Relaxed structures from a DFT study of an N vacancy near the interface of Si3N4 on the polar faces of Al0.25Ga0.75N

They can include metastable forms and reference structures, such as a clean host or a free molecule. Learned potentials proposed many of the starting structures, and made any amorphous part.

A periodic cell (Al20Ga55H21N145Si50, charge -2, net moment 1 μB), relaxed in HSE06:
291
Lattice="11.4786 0 0 -0.4415 11.4701 0 -0.3003 -0.2072 23.7841" pbc="T T T"
H 7.375 10.389 0.069
N 0.068 6.832 0.317
N 9.168 4.428 0.663
N 10.082 1.27 0.761
N 3.798 2.741 0.835
N 0.716 3.559 0.824
N 6.076 5.039 0.782
N 4.29 11.103 0.781
N 6.965 2.017 0.882
N 8.269 7.378 0.9
N 5.218 8.054 0.942
N 2.114 8.975 0.85
N 10.521 9.775 0.857
N 1.593 0.481 1.048
N 3.079 5.813 0.972
N 7.453 10.436 1.071
Ga 10.108 7.921 1.226
Ga 8.73 2.535 1.331
Ga 1.774 7.097 1.278
Al 0.328 1.739 1.426
Ga 5.648 3.212 1.428
Ga 10.967 5.055 1.351
Al 9.215 11.035 1.446
Ga 6.525 0.299 1.455
Ga 3.336 0.926 1.458
Ga 2.506 4.108 1.471
Ga 7.851 5.569 1.461
Al 4.741 6.273 1.471
Ga 3.886 9.358 1.517
Al 0.801 10.24 1.455
Ga 6.974 8.639 1.564
N 10.066 7.865 3.224
N 1.696 7.118 3.33
N 9.203 10.929 3.346
N 6.505 0.199 3.41
N 3.477 0.963 3.414
N 0.332 1.801 3.363
N 8.761 2.555 3.365
N 5.625 3.328 3.394
N 2.523 4.054 3.434
N 7.818 5.535 3.399
N 4.789 6.322 3.397
Ga -0.125 6.389 3.389
N 3.871 9.317 3.444
N 0.836 10.084 3.357
N 6.931 8.598 3.478
Ga 1.658 0.456 3.931
Al 2.977 5.834 3.915
Ga 10.07 1.255 4.002
Ga 6.968 2.016 3.964
Ga 3.87 2.766 4.016
Al 6.064 5.059 3.997
Ga 8.347 7.33 3.986
Al 5.195 8.069 4.027
Al 2.092 8.834 3.994
Ga 10.534 9.608 3.96
Ga 7.429 10.42 4.009
Ga 9.155 4.286 4.139
Ga 4.319 11.14 4.056
Ga 0.8 3.51 4.156
N 10.962 4.906 4.463
N 1.69 0.407 5.919
N 6.928 1.9 5.943
N 6.046 5.034 5.888
N 2.904 5.831 5.865
N 8.384 7.313 5.933
N 5.184 8.102 5.912
N 2.157 8.829 5.904
N 10.53 9.601 5.912
N 10.073 1.183 5.966
N 3.883 2.731 5.963
N 7.397 10.416 5.962
N 4.34 11.099 6.011
N 0.839 3.392 6.11
N 9.06 4.189 6.092
Al 10.901 4.639 6.374
Ga 4.711 6.306 6.52
Al 1.656 7.115 6.518
Ga 10.284 7.732 6.514
Ga 6.999 8.593 6.51
Al 3.883 9.337 6.53
Al 6.513 0.166 6.557
Ga 3.432 0.942 6.581
Ga 0.376 1.633 6.636
Ga 8.687 2.397 6.593
Ga 5.65 3.235 6.555
Ga 2.569 4.019 6.589
Ga 7.809 5.55 6.554
Ga 0.817 10.107 6.555
Ga 9.2 10.851 6.559
N 10.973 4.765 8.355
N 1.713 7.068 8.403
N 3.907 9.3 8.425
N 6.515 0.181 8.465
N 8.731 2.442 8.53
N 5.616 3.258 8.52
N 2.615 3.988 8.54
N 7.788 5.545 8.485
N 4.8 6.292 8.486
N 10.094 7.884 8.499
N 6.932 8.595 8.459
N 0.839 10.161 8.539
N 9.198 10.872 8.519
N 3.409 0.975 8.552
N 0.399 1.644 8.602
Ga 9.184 4.286 8.992
Ga -0.066 6.559 9.004
Ga 8.312 7.342 9.018
Al 5.212 8.062 9.028
Ga 10.069 1.184 9.145
Ga 6.952 1.964 9.121
Al 3.888 2.728 9.131
Ga 0.818 3.493 9.1
Al 6.081 5.011 9.071
Ga 3.007 5.795 9.11
Ga 2.141 8.829 9.117
Ga 7.414 10.374 9.09
Ga 4.292 11.102 9.078
Al 1.711 0.416 9.2
Ga 10.55 9.652 9.191
N 9.191 4.294 10.934
N -0.022 6.61 10.941
N 8.336 7.361 10.932
N 5.207 8.062 10.918
N 3.896 2.734 11.027
N 6.113 4.976 10.963
N 4.256 11.018 11.022
N 1.688 0.423 11.122
N 10.059 1.264 11.083
N 7.021 1.954 11.086
N 0.811 3.477 11.12
N 2.961 5.824 11.053
N 2.174 8.778 11.08
N 7.424 10.386 11.056
N 10.556 9.73 11.22
Ga 10.959 4.839 11.514
Ga 6.46 0.139 11.6
Al 0.348 1.692 11.643
Al 8.777 2.562 11.56
Ga 5.66 3.206 11.643
Ga 7.858 5.596 11.57
Ga 4.776 6.255 11.563
Ga 10.095 7.872 11.588
Ga 6.979 8.572 11.562
Al 3.92 9.236 11.603
Ga 3.474 0.938 11.729
Al 1.659 7.046 11.67
Ga 2.594 4.036 11.777
Ga 9.127 10.995 11.765
Ga 0.939 10.086 11.867
H 0.239 1.527 13.226
H 3.735 1.105 13.308
N 6.1 0.006 13.432
N 8.928 2.942 13.364
N 10.793 5.183 13.443
N 6.982 8.267 13.449
N 8.076 5.756 13.491
N 5.018 6.097 13.455
N 1.39 7.138 13.542
N 9.988 7.795 13.483
N 4.065 8.667 13.549
N 2.962 4.274 13.649
N 5.582 3.129 13.734
N 9.023 -0.011 13.799
N 1.606 9.81 13.788
H 6.555 3.382 13.938
H -0.017 4.523 13.864
Si 9.15 4.553 13.92
H 4.263 9.602 13.938
Si 8.395 7.398 14.001
Si 5.497 7.605 14.041
Si -0.219 6.825 14.1
Si 4.562 4.645 14.206
H 0.476 2.661 14.28
Si 2.392 8.323 14.305
H 9.331 10.975 14.349
Si 5.621 1.344 14.452
Si 8.85 1.718 14.539
Si 6.965 11.186 14.488
N 0.579 3.389 14.997
N 7.278 1.384 15.138
Si 2.195 3.908 15.119
Si 0.935 10.598 15.071
N 1.568 0.801 15.325
N 10.707 10.645 15.452
N 9.209 4.3 15.586
N 10.13 1.836 15.7
N 3.397 2.751 15.692
N 5.699 7.66 15.748
N 8.467 7.85 15.705
N 4.68 0.48 15.765
N -0.384 6.782 15.842
N 6.604 10.183 15.79
N 4.725 4.846 15.929
Si 10.633 3.453 16.005
N 2.82 8.041 15.994
Si -0.067 0.805 16.057
Si 3.046 1.188 16.12
H 9.059 5.096 16.19
N 1.97 5.258 16.242
Si 7.044 8.593 16.293
Si 9.816 7.581 16.733
Si 4.384 7.94 16.74
N 1.295 10.021 16.707
Si 4.568 3.356 16.82
Si 5.286 10.878 16.78
H 6.448 2.061 16.924
Si 3.465 5.404 17.044
Si 0.504 5.753 16.98
Si -0.363 10.206 17.089
N 11.085 4.23 17.43
Si 2.518 9.175 17.423
N 4.246 9.589 17.35
N 5.72 2.379 17.565
H 6.837 6.055 17.666
N 10.308 8.927 17.746
N -0.131 0.326 17.756
N 2.601 1.37 17.755
N 9.419 6.436 17.931
N 4.079 6.712 17.939
N 6.83 0.136 18.032
N 3.54 4.016 18.037
N 7.077 8.786 18.003
H 2.036 0.644 18.166
H 8.711 2.196 18.39
N 0.616 6.765 18.39
Si 7.943 6.007 18.637
Si 7.372 10.385 18.731
N 9.633 2.24 18.807
Si 2.735 2.737 18.771
Si 10.062 3.913 18.861
Si 5.883 1.308 19.02
N 2.132 8.864 19.148
Si 10.38 0.742 19.161
N 8.368 4.453 19.198
Si 10.594 6.535 19.218
N 8.992 10.71 19.274
Si 10.111 9.33 19.452
Si 6.514 8.145 19.569
Si 4.293 6.288 19.666
Si 1.628 7.277 19.722
N 5.007 -0.078 19.823
N 1.397 3.072 19.794
N 3.922 2.259 19.901
N 10.966 4.982 19.883
N 5.433 4.911 20.02
N 2.586 5.877 20.083
N 7.496 6.866 20.077
N 9.882 7.805 20.135
N 4.907 7.94 20.114
N 6.436 2.496 20.229
N 6.67 9.764 20.181
N 2.178 0.336 20.32
Si 7.123 4.074 20.301
Si 1.161 4.669 20.448
N -0.017 9.924 20.39
Si 1.729 10.082 20.395
Si 4.924 3.369 20.617
Si 3.798 0.724 20.655
Si 4.799 9.747 20.665
N 11.031 1.014 20.756
Si 1.141 1.624 20.829
H -0.361 10.797 20.824
N 0.701 7.36 21.266
Si 8.695 7.36 21.303
H 0.171 8.23 21.253
N 3.143 9.899 21.512
Si 7.283 10.08 21.799
N 7.335 4.334 22.036
N 8.446 0.214 22.082
N 0.773 4.826 22.145
N 9.541 5.995 22.132
N 8.182 8.7 22.182
H 7.657 0.837 22.267
N 4.07 0.954 22.331
N 1.666 2.303 22.35
N 4.498 3.643 22.259
N 5.534 10.148 22.265
Si 9.976 1.138 22.449
N 10.11 2.997 22.386
H 5.444 6.132 22.401
Si -0.166 6.262 22.39
Si 8.963 4.371 22.681
Si 5.758 4.747 22.809
Si 4.055 10.84 22.814
Si 3.391 2.42 22.895
Si 0.339 3.336 22.877
H 1.878 8.8 23.615
H 10.192 9.64 23.621
H 7.868 7.313 23.675
H 4.954 7.898 23.708

A periodic cell (Al40Ga110H42N291Si100, charge +1), relaxed in HSE06:
583
Lattice="11.0371 11.4701 0 -11.9201 11.4701 0 -0.3003 -0.2072 23.7841" pbc="T T T"
H -4.188 10.322 0.018
H 7.299 10.311 0.018
N 0.035 6.635 0.543
N -1.723 12.673 0.471
N 9.755 12.674 0.474
N -0.404 18.103 0.531
N -2.301 4.414 0.686
N -2.748 15.881 0.675
N 0.745 3.531 0.846
N -0.917 9.681 0.833
N -7.175 11.078 0.768
N 4.303 11.077 0.767
N -4.93 13.454 0.802
N 6.55 13.453 0.803
N -8.091 14.189 0.832
N 3.389 14.187 0.828
N 0.307 14.995 0.833
N -5.836 16.501 0.764
N 5.646 16.499 0.762
N 1.68 20.372 0.842
N -1.358 21.153 0.825
N -3.172 7.376 0.925
N -6.236 8.044 0.911
N 5.243 8.043 0.916
N 2.119 8.898 0.861
N -3.616 18.844 0.917
N 3.088 5.815 1.016
N -4.009 10.424 1.005
N 7.471 10.421 1.005
N -10.286 11.89 0.965
N 1.194 11.889 0.96
N 2.656 17.278 0.963
Ga -3.177 13.971 1.236
Ga 8.303 13.968 1.236
Ga -1.339 7.858 1.336
Al -2.23 10.975 1.313
Al 9.252 10.97 1.315
Ga -1.78 19.329 1.328
Al 0.402 1.68 1.355
Ga -0.528 4.886 1.407
Ga -3.651 5.575 1.435
Ga 1.768 7.056 1.391
Al 0.837 10.195 1.423
Ga -5.385 11.747 1.417
Ga 6.096 11.744 1.413
Ga -8.556 12.365 1.431
Ga 2.922 12.367 1.428
Al -0.039 13.153 1.351
Ga -6.234 14.665 1.393
Ga 5.242 14.664 1.39
Ga -0.97 16.346 1.389
Ga -4.087 17.045 1.437
Al 4.319 17.741 1.449
Ga 1.343 18.523 1.369
Al 0.396 21.66 1.42
Ga 2.575 4.088 1.461
Al 4.766 6.273 1.459
Ga -4.496 8.636 1.538
Ga 6.989 8.632 1.542
Ga -7.58 9.331 1.491
Ga 3.903 9.333 1.492
Ga 2.134 15.566 1.452
N -2.253 10.939 3.233
N 9.227 10.938 3.234
N -3.129 13.987 3.249
N 0.355 1.76 3.274
N -0.515 4.866 3.343
N -1.379 7.842 3.308
N 0.86 10.08 3.332
N -0.086 13.229 3.269
N 8.35 13.985 3.251
N -0.958 16.318 3.304
N -1.819 19.312 3.29
N 0.418 21.546 3.329
N 2.573 4.049 3.412
N -3.657 5.546 3.363
N -6.654 6.33 3.371
N 4.827 6.331 3.382
N 1.709 7.113 3.418
N -4.533 8.615 3.448
N -7.582 9.322 3.417
N 3.896 9.321 3.42
N -5.395 11.676 3.368
N 6.085 11.674 3.365
N -8.426 12.425 3.381
N 3.052 12.427 3.378
N -6.26 14.793 3.355
N 5.217 14.792 3.352
N 2.131 15.525 3.4
N -4.095 17.018 3.363
N 1.289 18.584 3.368
N 6.948 8.614 3.452
Ga -2.289 4.283 3.936
Al 3.042 5.825 3.9
Ga -0.934 9.659 3.92
Ga -10.232 11.914 3.907
Ga 1.245 11.926 3.908
Ga -1.824 12.717 3.936
Ga 9.654 12.709 3.937
Ga -4.921 13.484 3.92
Ga 6.551 13.482 3.915
Ga -2.717 15.757 3.945
Al 2.597 17.3 3.912
Ga -1.374 21.115 3.928
Ga 0.804 3.518 3.955
Ga -3.161 7.341 3.964
Al -6.267 8.079 4.009
Al 5.218 8.081 4.012
Al 2.139 8.867 3.991
Ga -4.028 10.437 3.962
Ga 7.453 10.435 3.965
Ga -7.134 11.142 4.03
Ga 4.345 11.148 4.027
Ga -8.013 14.22 3.986
Ga 3.459 14.228 3.982
Ga 0.359 14.995 3.959
Al -5.828 16.524 3.971
Al 5.64 16.525 3.968
Ga -0.476 18.078 3.988
Ga -3.588 18.811 3.974
Al 1.696 20.323 3.993
Ga -0.055 6.626 4.064
N 3.001 5.836 5.841
N 2.557 17.312 5.842
N -1.381 1.225 5.893
N 0.779 3.541 5.916
N -2.247 4.287 5.893
N -3.14 7.348 5.903
N -6.283 8.126 5.889
N 5.193 8.129 5.894
N -9.313 8.849 5.895
N 2.177 8.874 5.896
N -0.934 9.647 5.874
N -4.053 10.451 5.916
N 7.423 10.454 5.919
N -10.222 11.927 5.885
N 1.254 11.933 5.886
N -1.821 12.692 5.89
N -4.931 13.425 5.896
N 6.539 13.425 5.893
N -8.025 14.219 5.929
N 3.451 14.221 5.925
N 0.333 15.013 5.915
N -2.667 15.766 5.897
N -5.809 16.507 5.857
N 5.663 16.51 5.854
N -0.473 18.027 5.939
N -3.584 18.827 5.911
N -1.384 21.119 5.88
N -7.108 11.127 5.982
N 4.372 11.136 5.98
Ga 2.578 4.042 6.526
Ga -3.621 5.554 6.497
Ga 4.802 6.316 6.514
Al 1.867 7.147 6.509
Ga -1.377 7.881 6.499
Ga -4.508 8.647 6.502
Ga 6.984 8.643 6.504
Al -7.584 9.362 6.521
Al 3.92 9.384 6.524
Ga -10.645 10.138 6.545
Ga 0.831 10.162 6.55
Ga -2.272 10.919 6.542
Ga 9.212 10.907 6.543
Al -5.371 11.681 6.528
Al 6.108 11.681 6.529
Ga 8.301 13.939 6.513
Ga -3.157 13.966 6.509
Ga -6.247 14.722 6.532
Ga 5.221 14.726 6.53
Ga 2.125 15.522 6.518
Al -0.937 16.27 6.521
Ga -4.039 17.024 6.496
Ga 4.327 17.788 6.512
Al 1.28 18.561 6.487
Ga -1.805 19.34 6.532
Ga 0.388 1.708 6.558
Al -0.549 4.653 6.551
Ga -8.463 12.428 6.562
Ga 3.011 12.439 6.561
Ga -0.057 13.211 6.554
N -0.489 4.79 8.401
N -3.654 5.548 8.427
N 1.72 7.089 8.357
N -1.362 7.892 8.434
N -4.529 8.621 8.442
N 6.946 8.623 8.447
N -7.554 9.325 8.41
N 3.922 9.325 8.41
N -5.381 11.682 8.432
N 6.096 11.683 8.433
N -0.929 16.257 8.416
N -4.093 17.02 8.431
N 1.285 18.562 8.377
N 0.417 1.698 8.523
N -2.721 2.498 8.451
N 2.612 4.004 8.479
N -6.652 6.312 8.47
N 4.825 6.311 8.47
N -10.633 10.187 8.516
N 0.847 10.188 8.515
N -2.265 10.906 8.49
N 9.212 10.911 8.493
N -8.496 12.467 8.523
N 2.982 12.468 8.522
N -0.025 13.167 8.523
N -3.162 13.967 8.451
N -6.288 14.75 8.488
N 5.19 14.75 8.487
N 2.169 15.475 8.479
N -1.814 19.378 8.472
Ga -2.297 4.303 9.035
Ga -0.04 6.599 9.021
Ga -3.168 7.352 9.006
Al -6.257 8.085 9.026
Al 5.227 8.087 9.03
Ga -2.719 15.776 9.028
Ga -0.48 18.069 9.024
Ga -3.604 18.825 9.016
Ga -1.392 1.228 9.112
Ga 0.855 3.502 9.138
Al -5.379 5.029 9.051
Ga 3.031 5.802 9.095
Ga -9.324 8.852 9.108
Ga 2.157 8.868 9.114
Ga -4.052 10.406 9.085
Ga 7.428 10.405 9.087
Ga -7.166 11.128 9.064
Ga 4.312 11.135 9.067
Ga -1.831 12.702 9.107
Ga -4.937 13.464 9.092
Ga 6.534 13.465 9.095
Al -8.017 14.22 9.104
Al 3.454 14.227 9.102
Ga 0.402 14.984 9.13
Al -5.809 16.497 9.053
Ga 2.578 17.282 9.089
Ga -0.916 9.692 9.185
Al -10.2 11.915 9.168
Al 1.276 11.926 9.166
Ga -1.359 21.158 9.192
N -2.28 4.309 10.948
N -5.349 4.996 10.942
N -0.016 6.635 10.935
N -3.129 7.377 10.911
N -6.265 8.08 10.912
N 5.211 8.08 10.914
N -2.724 15.779 10.95
N -5.793 16.466 10.944
N -0.459 18.107 10.947
N -3.578 18.847 10.922
N 2.963 5.839 11.032
N -4.048 10.406 11.045
N 7.43 10.408 11.048
N -7.212 11.043 11.002
N 4.266 11.042 11.003
N -1.852 12.759 11.048
N -8.018 14.232 11.001
N 3.462 14.231 11
N 2.523 17.308 11.035
N -1.41 1.291 11.051
N 0.82 3.494 11.121
N -9.3 8.803 11.074
N 2.177 8.8 11.07
N -10.235 11.918 11.086
N 1.244 11.916 11.084
N -4.882 13.447 11.06
N 6.597 13.448 11.061
N 0.379 14.962 11.125
N -0.921 9.746 11.197
N -1.363 21.221 11.209
Ga -0.509 4.861 11.53
Ga -0.952 16.332 11.527
Al 0.354 1.702 11.646
Al -2.692 2.573 11.579
Ga -3.619 5.618 11.581
Ga -6.697 6.268 11.558
Ga 4.786 6.268 11.56
Ga -1.381 7.895 11.603
Ga -4.495 8.59 11.561
Ga 6.984 8.591 11.566
Al -7.552 9.26 11.6
Al 3.928 9.261 11.603
Ga -5.456 11.634 11.594
Ga 6.024 11.634 11.596
Al -0.088 13.174 11.645
Al -3.133 14.046 11.576
Ga -6.25 14.694 11.632
Ga 5.226 14.695 11.632
Ga -4.058 17.085 11.582
Ga -1.822 19.365 11.604
Al 1.669 7.068 11.676
Ga -8.446 12.43 11.705
Ga 3.032 12.434 11.706
Al 1.226 18.539 11.675
Ga 2.607 4.052 11.785
Ga -2.35 11.024 11.755
Ga 9.131 11.021 11.758
Ga 2.162 15.525 11.783
Ga -10.536 10.111 11.868
Ga 0.942 10.115 11.867
H 0.24 1.512 13.224
H -0.203 12.968 13.222
H -8.225 12.587 13.285
H 3.252 12.583 13.286
N -2.534 2.945 13.382
N -4.502 8.27 13.445
N 6.974 8.271 13.45
N -5.824 11.496 13.426
N 5.655 11.496 13.427
N -2.976 14.413 13.381
N -0.681 5.197 13.451
N -3.399 5.765 13.491
N -6.467 6.099 13.453
N 5.006 6.101 13.455
N 1.386 7.155 13.543
N -1.492 7.809 13.491
N -1.124 16.666 13.452
N -3.845 17.233 13.495
N 0.945 18.626 13.546
N -1.935 19.279 13.494
N -7.425 8.684 13.55
N 4.052 8.686 13.551
N 2.947 4.279 13.658
N -6.349 14.607 13.733
N 5.129 14.607 13.732
N 2.507 15.749 13.658
N -9.909 9.832 13.812
N 1.567 9.83 13.81
N -2.899 11.472 13.804
N 8.58 11.473 13.806
H -0.018 4.532 13.879
Si -2.326 4.563 13.93
H -7.218 9.616 13.943
H 4.258 9.617 13.944
H -5.379 14.864 13.947
H 6.099 14.862 13.946
Si -2.767 16.033 13.929
H -0.46 16.002 13.877
Si -3.088 7.408 14.007
Si -5.994 7.611 14.04
Si 5.484 7.611 14.043
Si -3.53 18.876 14.008
Si -0.219 6.838 14.116
Si -0.661 18.308 14.115
Si -7.372 16.12 14.218
Si 4.106 16.121 14.217
H 0.451 2.65 14.31
Si 2.378 8.345 14.313
H 0.011 14.118 14.308
Si 1.937 19.816 14.313
H -2.16 10.981 14.36
H 9.319 10.982 14.36
Si -4.522 11.194 14.489
Si 6.957 11.194 14.49
Si -6.305 12.824 14.46
Si 5.173 12.825 14.461
Si -3.075 13.196 14.567
Si 8.404 13.196 14.568
N 0.554 3.394 15.009
N 0.114 14.86 15.008
Si 2.173 3.908 15.127
Si -10.581 10.606 15.11
Si 0.897 10.606 15.108
Si 1.732 15.378 15.126
N -4.653 12.86 15.151
N 6.826 12.861 15.151
N -10.392 12.278 15.379
N 1.088 12.276 15.378
N -0.805 10.655 15.528
N -1.246 22.126 15.53
N -2.273 4.318 15.595
N -2.716 15.785 15.595
N -3.019 7.855 15.712
N -8.551 14.218 15.708
N 2.929 14.218 15.707
N -3.462 19.324 15.713
N -1.375 1.841 15.766
N -5.794 7.658 15.75
N 5.683 7.657 15.752
N -4.892 10.182 15.787
N 6.585 10.182 15.787
N 4.221 11.95 15.77
N -7.258 11.951 15.771
N -1.816 13.309 15.764
N -0.392 6.789 15.866
N -7.224 16.31 15.949
N 4.256 16.311 15.947
N -0.834 18.259 15.866
Si -0.861 3.461 16.028
N -8.674 8.05 16.003
N 2.804 8.049 16.002
Si -1.302 14.93 16.026
Si -0.094 0.811 16.136
Si -0.535 12.281 16.135
Si -8.896 12.657 16.145
Si 2.584 12.657 16.143
H -2.441 5.106 16.205
H -2.883 16.573 16.203
N 1.941 5.258 16.253
Si -4.448 8.592 16.29
Si 7.03 8.592 16.29
N 1.5 16.727 16.253
Si -1.678 7.584 16.748
Si -7.11 7.935 16.744
Si 4.368 7.935 16.745
N -10.198 10.024 16.746
N 1.28 10.021 16.744
Si -2.12 19.053 16.748
Si -6.211 10.871 16.777
Si 5.267 10.871 16.777
Si -7.391 14.821 16.845
Si 4.09 14.821 16.843
H -5.509 13.534 16.93
H 5.972 13.534 16.93
Si 0.486 5.753 17.007
Si 0.045 17.223 17.006
Si 3.433 5.401 17.056
Si -0.37 10.201 17.148
Si 2.993 16.871 17.055
Si -0.811 21.671 17.149
Si -8.973 9.165 17.445
Si 2.505 9.165 17.445
N -7.24 9.581 17.375
N 4.237 9.581 17.375
N -0.414 4.218 17.47
N -0.856 15.688 17.467
N -6.235 13.837 17.583
N 5.245 13.838 17.582
H -4.672 6.054 17.7
H -5.114 17.525 17.698
N -1.184 8.917 17.787
N -9.333 12.835 17.789
N 2.147 12.834 17.787
N -1.626 20.387 17.787
N -0.146 0.317 17.859
N -2.081 6.434 17.944
N -0.588 11.786 17.858
N -2.522 17.904 17.943
N 4.045 6.71 17.952
N -4.402 8.773 18.005
N 7.076 8.774 18.005
N -5.081 11.597 18.032
N 6.397 11.597 18.032
N 3.607 18.18 17.95
N 3.49 4.013 18.062
N 3.052 15.484 18.061
H -9.892 12.099 18.191
H 1.587 12.099 18.189
N 0.599 6.751 18.44
N 0.158 18.221 18.439
H -3.176 13.618 18.521
H 8.301 13.62 18.531
Si -3.551 5.998 18.653
Si -4.115 10.366 18.73
Si 7.363 10.366 18.73
Si -3.993 17.468 18.651
Si -9.251 14.208 18.799
Si 2.23 14.208 18.796
Si -1.417 3.896 18.909
Si -1.861 15.366 18.906
N -1.828 2.215 18.979
Si -6.019 12.757 19.011
Si 5.459 12.757 19.01
N -2.271 13.684 18.976
N -3.123 4.436 19.204
Si -0.914 6.519 19.228
N -9.373 8.851 19.182
N 2.105 8.851 19.183
N -3.568 15.905 19.202
Si -1.355 17.989 19.227
Si -1.117 0.688 19.274
Si -1.558 12.159 19.272
N -2.505 10.677 19.351
N 8.972 10.678 19.352
Si -1.374 9.303 19.486
Si -1.817 20.772 19.485
Si -4.981 8.13 19.568
Si 6.497 8.13 19.567
Si 4.268 6.286 19.672
Si 3.827 17.756 19.671
N 1.298 3.038 19.831
Si 1.599 7.271 19.786
N -6.943 11.413 19.812
N 4.536 11.411 19.811
N 0.859 14.507 19.825
Si 1.158 18.741 19.785
N -0.548 4.986 19.937
N -0.99 16.454 19.932
N -8.111 13.772 19.983
N 3.373 13.77 19.978
N -6.502 16.383 20.031
N 4.98 16.383 20.031
N 2.558 5.868 20.129
N -3.984 6.868 20.103
N -6.588 7.932 20.119
N 4.89 7.932 20.119
N 2.118 17.337 20.125
N -4.427 18.337 20.101
N -1.585 7.78 20.171
N -4.842 9.759 20.17
N 6.636 9.759 20.169
N -5.528 13.961 20.227
N 5.954 13.96 20.227
N -2.028 19.25 20.169
Si -4.375 4.06 20.297
Si -4.82 15.532 20.294
N -0.029 9.894 20.438
Si -9.764 10.069 20.421
Si 1.715 10.069 20.421
N -9.786 11.796 20.361
N 1.694 11.795 20.357
N -0.471 21.365 20.435
Si 1.124 4.666 20.472
Si 0.683 16.135 20.466
Si -6.698 9.746 20.65
Si 4.781 9.745 20.649
Si -7.03 14.844 20.613
Si 4.451 14.844 20.611
Si -8.153 12.208 20.654
Si 3.327 12.208 20.652
Si 1.124 1.606 20.909
Si 0.684 13.075 20.903
N -0.493 0.941 21
H -0.387 10.707 20.953
N -0.934 12.41 20.996
H -0.83 22.175 20.953
Si -2.791 7.381 21.32
Si -3.233 18.849 21.319
H -0.296 19.696 21.346
N 0.693 7.369 21.404
H 0.145 8.228 21.351
N 0.251 18.837 21.398
N -8.341 9.895 21.516
N 3.137 9.893 21.517
Si -4.22 10.095 21.767
Si 7.258 10.095 21.766
N -4.132 4.327 22.038
N 7.93 11.75 22.02
N -3.549 11.75 22.018
N -4.578 15.8 22.035
N 0.772 4.834 22.19
N -1.936 6.036 22.22
N -3.283 8.746 22.181
N 8.194 8.745 22.178
N 0.329 16.302 22.181
N -2.38 17.503 22.212
N -5.951 10.153 22.254
N 5.528 10.153 22.253
H -4.357 12.306 22.314
H 7.122 12.303 22.32
N -7.858 12.415 22.333
N 3.622 12.414 22.331
N -7.418 15.119 22.27
N 4.064 15.117 22.267
Si -1.67 1.257 22.373
N 1.659 2.301 22.402
N -1.374 3.038 22.389
H -6.016 6.145 22.394
H 5.452 6.145 22.396
Si -2.111 12.728 22.37
N 1.222 13.769 22.394
N -1.816 14.507 22.381
Si -0.172 6.244 22.492
Si -0.613 17.712 22.488
Si -2.522 4.41 22.691
Si -2.966 15.879 22.685
Si -7.431 10.831 22.801
Si 4.048 10.831 22.799
Si -6.162 16.225 22.79
Si 5.318 16.224 22.788
Si 0.362 3.355 22.901
Si -8.504 13.886 22.893
Si 2.976 13.886 22.89
Si -0.077 14.822 22.892
H 1.882 8.666 23.624
H -1.266 9.451 23.595
H 1.448 20.154 23.607
H -1.705 20.928 23.587
H -3.52 7.336 23.7
H -6.508 7.888 23.676
H 4.976 7.886 23.681
H -3.97 18.803 23.692
